{"formula": "GdScGe", "sg": "I4/mmm", "xc": "r2SCAN", "n(Ge 4s) per atom summed over filled states": 1.4, "EF-referenced center of mass of the occupied Ge 4s partial DOS [eV]": -8.39, "n(Ge 4p) per atom summed over filled states": 3.3, "EF-referenced center of mass of the occupied Ge 4p partial DOS [eV]": -2.14}
{"formula": "RbPu₂F₇", "sg": "Cmmm", "xc": "r2SCAN+U", "n(F 2p) per atom summed over filled states": 5.5, "centre of gravity of the occupied F 2p states with respect to the top of the valence band [eV]": -5.24}